1. AuGa2/AlP (001): DFT (r2SCAN) areal energy density of the interface 0.77 J/m^2
2. Er3Si5/ZnO (000-1): DFT (r2SCAN) areal energy density of the interface -4.18 J/m^2
3. Fe3Si/Si (111), with Ge segregation: DFT (r2SCAN) areal energy density of the interface 0.70 J/m^2
4. Li on Cd2SeTe(001): DFT (r2SCAN) areal energy density of the interface -3.95 J/m^2